single Ru adatom on Co(0001) with Ge in a quarter of its top layer; RPBE (remark: functionals disagree on its spin; the added element's arrangement is assumed); distance to the nearest Co atom (at the easiest hop's saddle) 2.26 Å; height above the clean surface's outermost atom (at the easiest hop's saddle) 1.48 Å; Bader charge (at the easiest hop's saddle) -0.17 e; magnitude of its Hirshfeld spin moment (at the easiest hop's saddle) 1.67 μB